DFT results

r²SCAN predicts that a defect pair of silicon incorporated on the gallium sublattice and nitrogen incorporated on the arsenic sublattice in gallium(III) arsenide (charge -1) has a ⟨q_Bader⟩ over 2 As atoms at 4.2 Å from the defect centre of -0.67 e, a ⟨q_Bader⟩ over 2 As atoms at 4.4 Å from the defect centre of -0.67 e, a ⟨q_Bader⟩ over 2 Ga atoms at 4.8 Å from the defect centre of 0.66 e and a net atomic charge from Bader analysis for one Ga atom 4.9 Å from the center of the defect of 0.64 e.